Simulation summary

HfSe2, sheet, +0.5% biaxial strain in its plane by r²SCAN+SOC → energy relative to the unstrained cell 0.701 meV/atom, mean in-plane stress, positive in tension 0.574 N/m
Mo₄Ta₃Ti [Cmm2], biaxially strained by -0.5% in the (010) plane by EAM (force field) → energy relative to the unstrained cell 0.918 meV/atom, mean in-plane stress, positive in tension -1.788 GPa
AlGaIn₂O₆ [R3], biaxially strained by -0.75% in the (11-20) plane by PBEsol → energy relative to the unstrained cell 1.301 meV/atom, mean in-plane stress, positive in tension -2.322 GPa
Cd₃HgTe₄ [Cm], biaxially strained by +2% in the (100) plane by Stillinger-Weber (force field) → energy relative to the unstrained cell 6.400 meV/atom, mean in-plane stress, positive in tension 1.485 GPa
MgTe₂Zn [P3m1], +4.5% biaxial (11-20) strain at constant perpendicular cell length by CHGNet 0.3.0 (machine-learned potential) → energy relative to the unstrained cell 31.98 meV/atom, mean in-plane stress, positive in tension 3.227 GPa
CuGaO₄Si [Cc], biaxially strained by +1% in the (001) plane by SevenNet-l3i5 (machine-learned potential) (remark: doubtful: it relaxed to a cell whose proportions differ from the given one's by over 8%) → energy relative to the unstrained cell 0.947 meV/atom, mean in-plane stress, positive in tension 1.306 GPa
AlN₄ScY₂ [R3m], shear strain of +4.5% between the [1-100] and [11-20] directions by PET-MAD-S 1.6 (machine-learned potential) → energy relative to the unstrained cell 7.185 meV/atom, shear stress 4.283 GPa
orthorhombic tridymite (O₂Si) [C222₁], biaxially strained by +1.5% in the (001) plane by PBEsol → energy relative to the unstrained cell 0.790 meV/atom, mean in-plane stress, positive in tension 0.840 GPa
GeNiPtSi [Pm], biaxially strained by +1% in the (100) plane by PET-OMat-S (machine-learned potential) → energy relative to the unstrained cell 1.459 meV/atom, mean in-plane stress, positive in tension 1.587 GPa
CN₅Nb₂Zr₄ [Pm], biaxially strained by -1% in the (100) plane by SevenNet-l3i5 (machine-learned potential) → energy relative to the unstrained cell 3.167 meV/atom, mean in-plane stress, positive in tension -4.288 GPa
As₂K₂S₆Sn [P-3], ε_[11-20] = +0.75%, uniaxial by PBEsol → energy relative to the unstrained cell 0.199 meV/atom, uniaxial stress, positive in tension 0.407 GPa
AlBN₂ [P3m1], -2.4% biaxial (0001) strain at constant perpendicular cell length by PBE → energy relative to the unstrained cell 18.23 meV/atom, mean in-plane stress, positive in tension -15.31 GPa
WZ InP, -3% biaxial (11-20) strain at constant perpendicular cell length by GFN1-xTB (tight binding) → energy relative to the unstrained cell 25.57 meV/atom, mean in-plane stress, positive in tension -5.470 GPa
MgS₃TeZn₃ [P3m1], ε_[11-20] = +1.5%, uniaxial by PBE+D3(BJ) → energy relative to the unstrained cell 0.973 meV/atom, uniaxial stress, positive in tension 0.959 GPa
Au₇Pd [Cmmm], -3% strain along [100], no Poisson relaxation by PET-OMAD-S (machine-learned potential) → energy relative to the unstrained cell 10.97 meV/atom, uniaxial stress, positive in tension -7.564 GPa
Cs₂F₂GaH₄Li [C2/m], +2% strain along [001], no Poisson relaxation by PET-MAD-S 1.6 (machine-learned potential) → energy relative to the unstrained cell 0.995 meV/atom, uniaxial stress, positive in tension 0.931 GPa